Relaxed structures from a DFT study of interstitial F at the C core of the basal 30° Shockley partial in SiC (P63mc)

They can include metastable forms and reference structures, such as a clean host or a free molecule. Learned potentials proposed many of the starting structures, and made any amorphous part.

The defect in the dipole's cell (C448FSi448, charge -3), relaxed in r2SCAN:
897
Lattice="19.1785 -20.1684 -0.681 18.2296 20.1684 0.7312 0 0 12.3107" pbc="T T T"
Si 11.873 0.25 0.038
Si 20.819 -2.199 0.133
C 15.414 -0.33 0.074
C 17.267 -17.956 0.189
Si 20.831 -17.332 0.191
C 20.887 -15.439 0.249
C 20.898 -5.352 0.242
Si 19.106 -4.728 0.229
C 19.055 -2.833 0.158
C 24.432 -2.8 0.186
Si 15.494 -2.217 0.188
Si 26.209 -2.137 0.197
C 15.553 -15.433 0.289
Si 19.114 -14.812 0.262
C 19.145 -12.912 0.3
C 24.503 -12.924 0.32
Si 15.59 -12.29 0.333
Si 20.928 -12.292 0.298
C 15.594 -10.403 0.329
C 20.934 -10.396 0.305
Si 17.371 -9.773 0.305
Si 22.715 -9.763 0.325
C 17.363 -7.879 0.285
C 22.707 -7.86 0.317
Si 15.583 -7.26 0.299
Si 20.919 -7.244 0.284
C 15.564 -5.376 0.27
Si 13.783 -4.752 0.309
Si 24.474 -4.696 0.279
C 13.747 -2.865 0.268
Si 10.254 -2.294 0.325
C 13.81 -12.903 0.373
C 10.258 -10.391 0.431
C 26.289 -10.402 0.385
Si 12.038 -9.773 0.379
C 12.033 -7.892 0.357
Si 10.254 -7.279 0.419
Si 26.285 -7.212 0.391
C 10.251 -5.409 0.424
C 26.281 -5.299 0.358
Si 28.071 -9.769 0.45
C 28.066 -7.856 0.475
Si 8.481 -4.773 0.498
Si 29.895 -4.699 0.541
C 8.489 -2.898 0.54
C 31.672 -5.352 0.595
C 29.938 -2.802 0.601
Si 4.995 -2.216 0.65
Si 8.73 0.243 0.628
C 3.215 -2.845 0.663
Si 31.752 -2.189 0.688
C 5.061 -0.326 0.745
C 31.877 -0.298 0.835
Si 3.318 0.317 0.771
Si 35.417 0.327 0.834
Si 30.143 0.349 0.91
C 3.42 2.205 0.868
Si 7.045 2.787 0.929
C 8.828 2.136 0.978
C 30.2 2.243 1.026
Si 33.739 2.846 0.961
C 7.086 4.69 0.995
Si 5.301 5.337 0.965
Si 7.112 7.858 1.044
Si 28.482 2.972 1.144
Si 10.696 5.292 1.123
Si 32.021 5.371 1.074
C 10.692 7.212 1.126
C 28.49 4.828 1.166
Si 26.713 5.419 1.245
C 26.71 7.297 1.237
Si 12.472 7.85 1.207
Si 28.492 7.903 1.178
C 12.465 9.753 1.215
Si 24.928 10.401 1.23
C 24.928 12.281 1.224
Si 12.471 12.923 1.246
C 24.997 2.253 1.317
C 12.499 4.683 1.258
C 23.181 4.753 1.325
Si 16.075 5.347 1.328
Si 21.405 5.372 1.344
C 16.053 7.245 1.284
C 21.385 7.264 1.312
Si 17.828 7.875 1.305
Si 23.155 7.897 1.287
C 17.818 9.764 1.292
C 23.15 9.776 1.268
Si 14.248 10.389 1.261
Si 19.596 10.4 1.293
C 14.252 12.289 1.28
C 19.602 12.292 1.298
Si 17.826 12.916 1.307
Si 23.158 12.911 1.27
C 17.85 14.803 1.337
C 23.172 14.791 1.3
Si 16.079 15.439 1.336
Si 21.408 15.433 1.336
Si 25.076 0.353 1.438
C 14.35 2.19 1.418
C 19.708 2.216 1.427
Si 12.521 2.777 1.36
Si 17.918 2.836 1.425
Si 23.224 2.865 1.373
C 17.866 4.726 1.359
C 16.128 17.333 1.397
Si 17.919 17.968 1.414
C 23.344 -0.297 1.527
Si 19.809 0.321 1.534
C 17.997 19.859 1.491
C 18.065 -0.321 1.573
Si 14.47 0.292 1.589
C 19.927 -17.957 1.716
Si 18.164 -17.327 1.736
C 16.397 -2.846 1.729
C 21.732 -2.822 1.696
Si 18.151 -2.209 1.685
Si 23.502 -2.18 1.69
C 12.727 -0.349 1.67
C 18.216 -15.437 1.795
Si 16.448 -14.809 1.828
Si 21.792 -14.817 1.799
C 21.822 -12.914 1.836
Si 18.256 -12.292 1.843
C 18.262 -10.4 1.843
Si 20.04 -9.768 1.841
C 14.694 -7.88 1.847
C 20.031 -7.871 1.825
Si 18.248 -7.253 1.817
C 18.227 -5.364 1.78
C 23.583 -5.334 1.82
Si 16.441 -4.738 1.791
Si 21.783 -4.717 1.776
C 27.206 -2.722 1.817
Si 12.838 -2.215 1.802
C 16.476 -12.912 1.864
Si 12.929 -12.277 1.921
Si 23.608 -12.295 1.856
C 12.929 -10.397 1.91
C 23.611 -10.394 1.871
Si 14.704 -9.771 1.87
Si 25.394 -9.761 1.914
C 25.388 -7.847 1.919
Si 12.913 -7.261 1.883
Si 23.598 -7.23 1.861
C 12.895 -5.376 1.866
Si 11.116 -4.738 1.945
Si 27.191 -4.654 1.903
Si 9.366 -9.773 1.978
C 9.362 -7.897 1.963
Si 7.589 -7.271 2.023
Si 28.965 -7.224 2.032
C 7.597 -5.398 2.045
C 28.975 -5.319 2.049
C 11.071 -2.812 1.952
F 10.288 0.123 1.972
Si 5.836 -4.746 2.105
Si 7.656 -2.243 2.121
Si 29.052 -2.157 2.142
Si 32.58 -4.722 2.158
C 5.869 -2.859 2.163
C 32.629 -2.827 2.225
Si 2.344 -2.204 2.213
C 7.775 -0.363 2.208
Si 34.429 -2.197 2.263
C 2.413 -0.313 2.289
Si 0.662 0.324 2.311
Si 6.011 0.287 2.278
Si 27.635 0.552 2.347
C 34.516 -0.306 2.362
Si 32.76 0.334 2.4
C 6.116 2.178 2.438
Si 4.34 2.821 2.425
C 29.272 -0.293 2.454
C 32.843 2.22 2.495
C 4.392 4.717 2.487
Si 9.78 2.728 2.609
Si 31.094 2.862 2.567
C 9.789 4.653 2.627
C 31.126 4.751 2.618
Si 7.999 5.308 2.558
C 8.009 7.224 2.588
C 27.618 2.369 2.707
Si 29.374 5.415 2.698
C 29.38 7.295 2.709
Si 9.793 7.846 2.655
C 9.788 9.755 2.679
Si 11.569 10.391 2.745
Si 25.852 2.918 2.827
C 25.826 4.791 2.801
Si 13.393 5.325 2.801
Si 24.056 5.396 2.848
C 13.377 7.231 2.761
C 24.044 7.282 2.824
Si 15.154 7.864 2.811
Si 20.494 7.884 2.848
Si 25.821 7.903 2.781
C 15.144 9.758 2.806
C 20.486 9.77 2.83
C 25.816 9.777 2.761
Si 16.925 10.394 2.828
Si 22.263 10.404 2.811
C 11.569 12.299 2.77
C 16.93 12.29 2.84
C 22.266 12.29 2.811
Si 15.151 12.916 2.828
Si 20.494 12.917 2.838
C 11.617 2.161 2.908
C 22.356 2.231 2.931
Si 15.238 2.82 2.947
C 15.192 4.713 2.867
C 20.527 4.736 2.895
Si 18.745 5.359 2.891
C 18.722 7.255 2.851
C 15.176 14.806 2.86
C 20.514 14.801 2.869
Si 18.747 15.438 2.886
C 18.791 17.329 2.942
C 26.054 -0.247 2.992
Si 22.447 0.336 3.047
C 17.042 2.206 2.974
Si 20.577 2.848 2.952
C 15.416 -0.334 3.129
C 20.702 -0.311 3.093
Si 17.153 0.31 3.089
C 19.053 -2.834 3.238
Si 20.816 -2.198 3.214
Si 11.674 0.243 3.218
C 17.267 -17.955 3.266
Si 20.832 -17.332 3.267
C 20.888 -15.439 3.327
Si 19.114 -14.812 3.34
C 15.565 -5.376 3.345
C 20.897 -5.353 3.321
Si 19.105 -4.728 3.308
C 13.748 -2.868 3.329
C 24.449 -2.787 3.263
Si 15.492 -2.219 3.256
Si 26.237 -2.117 3.281
C 15.553 -15.433 3.366
C 13.811 -12.903 3.45
C 19.145 -12.912 3.377
C 24.502 -12.922 3.397
Si 15.59 -12.29 3.409
Si 20.928 -12.292 3.376
C 15.594 -10.403 3.403
C 20.934 -10.396 3.383
Si 17.371 -9.773 3.382
Si 22.715 -9.764 3.403
C 12.033 -7.892 3.433
C 17.363 -7.879 3.361
C 22.706 -7.861 3.395
Si 15.583 -7.26 3.376
Si 20.918 -7.245 3.362
C 26.283 -5.299 3.434
Si 13.783 -4.753 3.382
Si 24.48 -4.69 3.356
C 10.257 -10.39 3.508
C 26.289 -10.402 3.463
Si 12.038 -9.773 3.455
Si 28.071 -9.769 3.528
Si 10.253 -7.281 3.485
Si 26.285 -7.212 3.468
C 10.248 -5.412 3.491
C 28.067 -7.856 3.552
Si 8.476 -4.782 3.584
Si 29.893 -4.7 3.624
C 8.47 -2.913 3.647
Si 10.224 -2.292 3.619
C 31.671 -5.352 3.673
C 3.215 -2.845 3.736
C 29.934 -2.804 3.691
Si 4.995 -2.216 3.719
Si 31.747 -2.185 3.772
C 5.066 -0.325 3.796
Si 3.32 0.317 3.833
C 31.857 -0.295 3.932
Si 8.584 0.252 3.851
Si 35.419 0.327 3.912
C 3.422 2.205 3.943
Si 30.103 0.356 4.005
Si 7.033 2.798 4.014
Si 33.739 2.847 4.038
Si 5.298 5.34 4.043
C 8.809 2.137 4.077
C 30.203 2.241 4.11
C 7.081 4.696 4.074
Si 7.112 7.858 4.122
Si 28.476 2.928 4.231
C 28.485 4.803 4.248
Si 10.699 5.293 4.196
Si 32.022 5.372 4.151
C 10.692 7.213 4.203
C 10.193 -0.506 4.287
C 12.506 4.693 4.334
Si 26.715 5.413 4.322
C 26.711 7.294 4.314
Si 12.473 7.85 4.285
Si 28.491 7.905 4.255
C 12.465 9.753 4.293
C 23.15 9.776 4.345
Si 14.248 10.389 4.338
Si 24.928 10.402 4.307
C 24.928 12.282 4.3
Si 12.471 12.923 4.324
Si 23.158 12.912 4.345
C 24.997 2.262 4.392
Si 12.536 2.792 4.419
Si 23.225 2.867 4.448
C 17.865 4.725 4.437
C 23.181 4.754 4.402
Si 16.074 5.345 4.406
Si 21.405 5.373 4.422
C 16.053 7.244 4.362
C 21.385 7.265 4.389
Si 17.827 7.875 4.383
Si 23.155 7.897 4.364
C 17.818 9.764 4.37
Si 19.596 10.399 4.37
C 14.252 12.29 4.357
C 19.602 12.291 4.376
Si 17.826 12.916 4.384
C 17.85 14.803 4.415
C 23.172 14.792 4.374
Si 16.079 15.439 4.414
Si 21.408 15.434 4.411
Si 25.114 0.371 4.499
C 14.36 2.191 4.492
C 19.705 2.216 4.506
Si 17.915 2.834 4.504
C 16.129 17.332 4.474
Si 17.919 17.968 4.492
C 23.364 -0.288 4.588
Si 14.514 0.292 4.646
Si 19.799 0.32 4.614
C 17.998 19.859 4.57
C 12.827 -0.368 4.718
C 18.048 -0.32 4.654
C 19.93 -17.958 4.793
Si 18.165 -17.329 4.814
C 16.388 -2.843 4.809
C 21.736 -2.82 4.77
Si 18.144 -2.208 4.763
Si 23.507 -2.173 4.763
C 18.216 -15.438 4.873
Si 16.448 -14.809 4.906
Si 21.789 -14.814 4.877
C 16.475 -12.911 4.942
C 21.821 -12.912 4.914
Si 18.256 -12.292 4.92
Si 23.608 -12.296 4.934
C 18.261 -10.4 4.921
C 23.612 -10.395 4.949
Si 14.709 -9.778 4.947
Si 20.04 -9.769 4.919
C 14.706 -7.894 4.924
C 20.03 -7.871 4.903
Si 18.246 -7.253 4.894
Si 23.598 -7.231 4.937
C 12.928 -5.42 4.942
C 18.224 -5.364 4.858
C 23.584 -5.334 4.894
Si 16.437 -4.737 4.87
Si 21.785 -4.716 4.852
C 27.197 -2.732 4.898
Si 12.87 -2.247 4.874
Si 12.929 -12.276 4.997
C 12.93 -10.396 4.987
Si 25.395 -9.761 4.992
C 9.365 -7.891 5.04
C 25.389 -7.847 4.997
Si 12.93 -7.284 4.961
Si 11.153 -4.834 5.018
Si 27.189 -4.658 4.982
C 11.167 -3.01 5.028
Si 9.367 -9.77 5.055
Si 7.588 -7.274 5.101
Si 28.965 -7.226 5.11
C 7.589 -5.405 5.125
C 28.973 -5.323 5.128
Si 5.828 -4.752 5.183
Si 32.582 -4.723 5.234
C 5.839 -2.869 5.244
Si 7.6 -2.244 5.203
Si 29.023 -2.146 5.222
C 32.634 -2.83 5.301
Si 2.35 -2.204 5.291
Si 34.431 -2.198 5.34
C 7.601 -0.356 5.315
C 2.428 -0.313 5.368
C 34.523 -0.307 5.437
Si 0.668 0.323 5.39
Si 5.919 0.306 5.371
C 29.159 -0.263 5.515
Si 32.772 0.335 5.469
C 6.097 2.191 5.52
Si 4.33 2.832 5.505
C 32.846 2.221 5.572
Si 31.097 2.864 5.642
C 4.388 4.723 5.565
Si 8.002 5.305 5.635
Si 9.796 2.73 5.678
C 9.797 4.65 5.701
C 31.127 4.753 5.695
C 8.01 7.222 5.666
Si 9.793 7.846 5.732
C 27.589 2.373 5.78
Si 29.375 5.417 5.767
C 13.376 7.23 5.841
C 29.38 7.296 5.783
C 9.788 9.755 5.757
C 25.817 9.779 5.838
Si 11.569 10.391 5.822
C 11.569 12.299 5.848
C 10.235 -0.53 5.944
Si 25.838 2.929 5.902
C 15.19 4.712 5.948
C 25.821 4.798 5.881
Si 13.392 5.324 5.88
Si 24.052 5.4 5.926
C 18.722 7.255 5.929
C 24.043 7.284 5.902
Si 15.153 7.864 5.889
Si 20.495 7.884 5.925
Si 25.821 7.904 5.858
C 15.144 9.758 5.884
C 20.486 9.77 5.908
Si 16.925 10.394 5.906
Si 22.263 10.404 5.888
C 16.93 12.289 5.918
C 22.267 12.291 5.889
Si 15.152 12.915 5.906
Si 20.495 12.917 5.916
C 15.177 14.805 5.937
C 20.516 14.802 5.947
C 25.947 -0.286 6.047
C 11.637 2.15 5.951
C 22.36 2.231 6.008
Si 15.234 2.818 6.026
Si 20.579 2.847 6.03
C 20.528 4.736 5.972
Si 18.746 5.359 5.968
Si 18.748 15.438 5.963
C 18.793 17.33 6.02
Si 22.459 0.336 6.115
Si 27.59 0.555 6.144
C 17.037 2.206 6.055
C 15.395 -0.33 6.231
C 20.711 -0.311 6.165
Si 11.868 0.256 6.183
Si 17.142 0.31 6.181
C 17.267 -17.956 6.344
Si 20.831 -17.332 6.347
C 19.056 -2.834 6.313
C 24.432 -2.8 6.342
Si 15.49 -2.217 6.343
Si 20.819 -2.199 6.289
C 15.553 -15.433 6.444
C 20.888 -15.44 6.405
Si 19.114 -14.812 6.418
C 17.363 -7.879 6.44
Si 20.919 -7.244 6.439
C 15.564 -5.376 6.426
C 20.898 -5.353 6.398
Si 19.106 -4.729 6.384
Si 24.474 -4.696 6.434
C 13.745 -2.865 6.425
Si 26.209 -2.137 6.353
C 13.81 -12.904 6.528
C 19.145 -12.912 6.455
C 24.505 -12.926 6.475
Si 15.59 -12.291 6.488
Si 20.929 -12.292 6.454
C 15.594 -10.403 6.484
C 20.934 -10.396 6.461
C 26.289 -10.403 6.54
Si 12.039 -9.775 6.534
Si 17.371 -9.773 6.46
Si 22.715 -9.763 6.481
C 12.033 -7.894 6.512
C 22.707 -7.86 6.473
Si 15.583 -7.261 6.454
Si 26.285 -7.212 6.547
C 26.281 -5.299 6.514
Si 13.782 -4.754 6.464
Si 10.251 -2.325 6.508
C 10.258 -10.392 6.585
Si 28.071 -9.77 6.606
C 28.066 -7.856 6.63
Si 10.253 -7.285 6.573
C 10.248 -5.418 6.577
Si 8.478 -4.784 6.653
Si 29.895 -4.699 6.697
C 8.483 -2.911 6.695
C 31.672 -5.352 6.75
C 3.215 -2.845 6.819
C 29.938 -2.802 6.757
Si 4.994 -2.217 6.806
Si 31.752 -2.189 6.843
Si 8.658 0.241 6.765
C 5.061 -0.326 6.906
Si 3.316 0.317 6.93
C 31.877 -0.298 6.99
Si 35.417 0.327 6.989
C 3.421 2.204 7.024
Si 30.143 0.349 7.065
C 8.845 2.113 7.142
Si 7.047 2.784 7.088
Si 33.739 2.846 7.116
Si 5.303 5.334 7.12
C 30.2 2.243 7.182
C 7.09 4.685 7.15
Si 32.021 5.371 7.229
Si 7.113 7.857 7.199
Si 28.482 2.972 7.299
C 28.49 4.828 7.322
Si 10.696 5.29 7.276
C 10.692 7.21 7.281
Si 28.492 7.903 7.333
C 12.498 4.682 7.412
Si 26.713 5.419 7.4
C 16.054 7.245 7.44
C 26.71 7.297 7.392
Si 12.472 7.85 7.363
Si 23.155 7.896 7.443
C 12.465 9.753 7.371
C 17.818 9.764 7.448
C 23.15 9.776 7.423
Si 14.248 10.389 7.416
Si 19.596 10.4 7.448
Si 24.928 10.4 7.385
C 14.252 12.289 7.435
C 24.928 12.28 7.379
Si 12.471 12.923 7.401
Si 23.158 12.911 7.425
C 24.997 2.253 7.472
Si 12.52 2.779 7.503
Si 23.224 2.866 7.528
C 17.866 4.726 7.514
C 23.182 4.753 7.48
Si 16.076 5.346 7.482
Si 21.405 5.372 7.5
C 21.385 7.264 7.467
Si 17.828 7.875 7.461
C 19.602 12.292 7.454
Si 17.826 12.916 7.462
C 17.85 14.803 7.493
C 23.172 14.791 7.456
Si 16.079 15.439 7.492
Si 21.408 15.433 7.491
Si 25.076 0.353 7.593
C 14.342 2.188 7.574
C 19.707 2.216 7.582
Si 17.917 2.835 7.58
C 16.128 17.332 7.552
Si 17.919 17.968 7.569
C 17.996 19.859 7.647
C 18.062 -0.322 7.725
C 23.345 -0.297 7.682
Si 14.453 0.294 7.746
Si 19.808 0.321 7.688
Si 18.151 -2.21 7.839
Si 23.503 -2.18 7.845
C 12.673 -0.355 7.836
C 19.927 -17.958 7.871
Si 18.164 -17.328 7.892
C 18.227 -5.365 7.935
Si 16.442 -4.739 7.946
Si 21.783 -4.718 7.931
C 16.397 -2.847 7.883
C 21.732 -2.822 7.851
C 18.216 -15.437 7.95
Si 16.448 -14.809 7.983
Si 21.793 -14.818 7.954
C 16.476 -12.912 8.019
C 21.823 -12.915 7.991
Si 18.256 -12.292 7.998
Si 23.609 -12.297 8.011
C 18.262 -10.4 7.998
C 23.611 -10.395 8.026
Si 14.705 -9.773 8.025
Si 20.04 -9.769 7.996
C 14.696 -7.882 8.002
C 20.032 -7.871 7.98
Si 12.914 -7.268 8.038
Si 18.248 -7.253 7.972
Si 23.598 -7.231 8.016
C 12.897 -5.385 8.021
C 23.583 -5.334 7.975
C 27.206 -2.722 7.972
Si 12.831 -2.236 7.956
Si 12.929 -12.278 8.076
C 12.929 -10.398 8.065
Si 9.366 -9.775 8.133
Si 25.395 -9.761 8.07
C 9.361 -7.901 8.118
C 25.388 -7.848 8.075
Si 11.116 -4.764 8.099
Si 27.191 -4.654 8.059
C 11.075 -2.851 8.107
Si 7.589 -7.275 8.179
Si 28.965 -7.224 8.187
C 7.596 -5.403 8.202
C 28.975 -5.319 8.204
Si 5.837 -4.748 8.261
Si 32.58 -4.722 8.313
C 5.871 -2.857 8.319
Si 7.66 -2.256 8.276
Si 29.052 -2.157 8.298
C 32.629 -2.827 8.381
Si 2.344 -2.204 8.369
Si 34.429 -2.197 8.419
C 7.809 -0.368 8.359
C 2.413 -0.313 8.447
Si 6.017 0.289 8.434
C 34.516 -0.306 8.517
Si 0.662 0.324 8.468
Si 27.635 0.552 8.502
C 29.272 -0.293 8.609
Si 32.76 0.334 8.556
C 6.122 2.176 8.595
Si 4.341 2.82 8.581
C 4.395 4.715 8.642
C 32.843 2.22 8.65
Si 31.093 2.862 8.723
Si 8.001 5.305 8.715
C 8.011 7.221 8.744
Si 9.779 2.72 8.77
C 9.792 4.644 8.78
C 31.126 4.751 8.774
Si 9.793 7.846 8.81
C 9.788 9.755 8.834
C 27.618 2.369 8.863
Si 29.374 5.415 8.854
C 13.376 7.229 8.917
C 29.38 7.295 8.865
Si 25.82 7.902 8.937
C 25.815 9.777 8.917
Si 11.569 10.391 8.9
C 11.569 12.299 8.925
C 11.61 2.133 9.046
Si 25.852 2.918 8.983
C 15.192 4.712 9.022
C 25.826 4.791 8.957
Si 13.393 5.324 8.954
Si 18.745 5.36 9.046
Si 24.056 5.396 9.003
C 18.722 7.255 9.007
C 24.044 7.281 8.98
Si 15.154 7.863 8.966
Si 20.494 7.884 9.003
C 15.144 9.757 8.961
C 20.486 9.77 8.986
Si 16.925 10.394 8.984
Si 22.263 10.403 8.966
C 16.93 12.29 8.996
C 22.267 12.29 8.967
Si 15.151 12.916 8.984
Si 20.494 12.917 8.994
C 15.176 14.806 9.015
C 20.514 14.801 9.025
Si 18.747 15.437 9.041
C 26.054 -0.247 9.148
C 17.04 2.206 9.128
C 22.356 2.231 9.086
Si 15.237 2.82 9.102
Si 20.577 2.848 9.107
C 20.527 4.736 9.05
C 18.791 17.329 9.098
C 20.703 -0.311 9.246
Si 17.153 0.309 9.239
Si 22.448 0.336 9.202
C 15.412 -0.335 9.279
C 17.267 -17.956 9.421
Si 20.832 -17.333 9.422
C 19.054 -2.834 9.393
C 24.449 -2.787 9.418
Si 15.494 -2.222 9.409
Si 20.816 -2.199 9.368
Si 26.237 -2.117 9.437
Si 11.795 0.246 9.43
C 15.553 -15.433 9.521
C 20.888 -15.44 9.482
Si 19.114 -14.812 9.495
C 19.145 -12.912 9.533
Si 20.929 -12.292 9.531
C 20.934 -10.397 9.538
Si 17.371 -9.773 9.537
C 17.363 -7.879 9.516
Si 15.583 -7.262 9.531
Si 20.919 -7.245 9.518
C 15.566 -5.377 9.5
C 20.898 -5.353 9.477
Si 13.784 -4.758 9.537
Si 19.105 -4.729 9.463
Si 24.48 -4.69 9.511
C 13.749 -2.87 9.482
C 13.811 -12.903 9.605
C 24.503 -12.923 9.553
Si 15.59 -12.291 9.565
C 15.594 -10.403 9.559
C 26.289 -10.403 9.618
Si 12.039 -9.775 9.61
Si 22.715 -9.764 9.558
C 12.033 -7.894 9.589
C 22.706 -7.861 9.55
Si 10.253 -7.287 9.642
Si 26.285 -7.212 9.623
C 10.247 -5.42 9.648
C 26.283 -5.3 9.59
C 10.257 -10.39 9.664
Si 28.071 -9.77 9.683
C 28.067 -7.856 9.707
Si 8.475 -4.789 9.741
Si 10.232 -2.324 9.74
C 31.671 -5.352 9.828
Si 29.893 -4.7 9.779
C 8.473 -2.92 9.802
C 29.934 -2.804 9.847
C 3.216 -2.844 9.891
Si 4.997 -2.216 9.876
Si 31.747 -2.185 9.928
C 5.077 -0.325 9.95
Si 3.324 0.316 9.988
Si 8.59 0.254 10
C 31.857 -0.295 10.087
Si 35.419 0.327 10.067
C 3.423 2.204 10.098
Si 30.103 0.356 10.16
C 8.813 2.135 10.236
Si 7.034 2.797 10.175
Si 33.739 2.847 10.193
C 7.083 4.694 10.23
Si 5.3 5.339 10.199
C 10.224 -0.521 10.275
C 30.203 2.241 10.265
Si 32.022 5.372 10.307
Si 7.113 7.857 10.277
Si 28.476 2.928 10.386
C 28.485 4.803 10.403
Si 10.698 5.292 10.352
C 10.693 7.211 10.357
Si 12.473 7.849 10.44
Si 28.491 7.905 10.411
C 12.465 9.752 10.448
C 24.997 2.262 10.547
C 12.504 4.685 10.484
Si 26.715 5.413 10.478
C 16.053 7.244 10.517
C 21.385 7.265 10.544
C 26.711 7.294 10.469
Si 17.827 7.874 10.538
Si 23.155 7.897 10.52
C 17.818 9.764 10.525
C 23.15 9.776 10.5
Si 14.248 10.389 10.494
Si 19.596 10.399 10.526
Si 24.928 10.401 10.463
C 14.252 12.289 10.513
C 19.602 12.291 10.532
C 24.928 12.281 10.457
Si 12.471 12.923 10.479
Si 17.826 12.916 10.54
Si 23.158 12.911 10.501
C 23.173 14.792 10.53
C 14.36 2.19 10.646
Si 12.533 2.787 10.582
Si 23.225 2.867 10.603
C 17.865 4.725 10.592
C 23.181 4.754 10.557
Si 16.074 5.345 10.561
Si 21.405 5.373 10.577
C 17.85 14.803 10.571
Si 16.079 15.439 10.569
Si 21.409 15.434 10.567
C 16.129 17.332 10.629
Si 17.919 17.968 10.647
C 23.363 -0.288 10.743
Si 25.114 0.37 10.654
C 19.706 2.216 10.661
Si 17.916 2.834 10.659
C 17.997 19.859 10.725
C 18.05 -0.32 10.805
Si 14.54 0.295 10.81
Si 19.801 0.32 10.767
C 19.93 -17.959 10.948
C 21.736 -2.82 10.925
Si 18.146 -2.209 10.917
Si 23.507 -2.173 10.918
C 12.855 -0.367 10.884
Si 18.165 -17.329 10.969
C 18.216 -15.438 11.028
Si 21.79 -14.814 11.032
Si 18.246 -7.253 11.05
C 18.224 -5.364 11.013
C 23.584 -5.334 11.049
Si 16.437 -4.737 11.025
Si 21.785 -4.716 11.007
C 16.389 -2.844 10.962
Si 12.876 -2.258 11.029
Si 16.448 -14.809 11.061
C 16.475 -12.911 11.097
C 21.821 -12.912 11.069
Si 18.256 -12.292 11.076
Si 23.608 -12.296 11.09
C 12.93 -10.396 11.143
C 18.261 -10.4 11.076
C 23.611 -10.394 11.104
Si 14.709 -9.778 11.103
Si 20.04 -9.769 11.074
Si 25.395 -9.761 11.147
C 14.706 -7.894 11.08
C 20.031 -7.871 11.058
Si 12.93 -7.286 11.116
Si 23.598 -7.23 11.092
C 12.929 -5.421 11.098
Si 27.189 -4.658 11.137
C 27.197 -2.732 11.053
Si 12.929 -12.276 11.153
Si 9.367 -9.77 11.212
C 9.365 -7.891 11.198
C 25.389 -7.847 11.152
Si 11.155 -4.836 11.173
C 11.171 -3.011 11.169
Si 7.588 -7.274 11.259
Si 28.965 -7.226 11.265
C 7.59 -5.404 11.284
C 28.973 -5.323 11.283
Si 5.829 -4.751 11.34
Si 32.582 -4.723 11.39
C 5.842 -2.869 11.398
Si 2.351 -2.204 11.446
Si 7.603 -2.238 11.359
Si 29.022 -2.146 11.377
C 32.634 -2.83 11.456
Si 34.431 -2.197 11.495
C 7.622 -0.354 11.466
C 2.429 -0.313 11.521
Si 0.669 0.323 11.544
Si 5.937 0.303 11.528
C 34.523 -0.307 11.592
Si 32.772 0.335 11.624
C 29.159 -0.263 11.67
C 6.095 2.19 11.674
C 32.846 2.221 11.728
Si 4.33 2.831 11.66
C 4.388 4.723 11.72
Si 9.793 2.733 11.841
Si 31.097 2.865 11.797
Si 8.002 5.306 11.793
C 8.011 7.223 11.821
C 10.252 -0.511 11.941
C 27.589 2.373 11.936
C 9.798 4.654 11.856
C 31.127 4.753 11.85
Si 29.375 5.417 11.922
C 29.38 7.296 11.939
Si 9.794 7.846 11.888
C 9.788 9.755 11.912
C 25.821 4.798 12.036
Si 13.391 5.321 12.036
C 13.375 7.228 11.995
Si 15.153 7.862 12.044
Si 25.821 7.904 12.013
C 15.144 9.757 12.039
C 25.817 9.779 11.994
Si 11.569 10.391 11.978
Si 22.263 10.404 12.044
C 11.569 12.299 12.003
C 22.267 12.291 12.044
C 11.639 2.15 12.112
Si 25.838 2.929 12.057
C 15.191 4.712 12.102
C 20.528 4.736 12.127
Si 18.745 5.359 12.123
Si 24.052 5.4 12.081
C 18.722 7.254 12.084
C 24.043 7.284 12.057
Si 20.495 7.884 12.081
C 20.486 9.77 12.063
Si 16.925 10.393 12.061
C 16.93 12.289 12.073
Si 15.152 12.915 12.061
Si 20.495 12.917 12.071
C 15.177 14.805 12.093
C 20.516 14.802 12.102
Si 18.748 15.438 12.119
C 25.947 -0.286 12.202
C 17.04 2.207 12.209
C 22.36 2.231 12.163
Si 15.235 2.82 12.184
Si 20.579 2.847 12.185
C 18.794 17.33 12.175
C 20.711 -0.311 12.32
Si 17.153 0.311 12.335
Si 22.459 0.337 12.27
Si 27.59 0.555 12.3
